crystal & space group & functional & electrons per atom (filled shells, S 3p) & band centre from the valence band top (filled shells, S 3p) [eV] & electrons per atom (filled shells, Br 4p) & band centre from the valence band top (filled shells, Br 4p) [eV] \\
\hline
Ca2SBr2 & R-3m, #166 & r2SCAN+rVV10 & 5.4 & -1.09 & 5.7 & -1.53 \\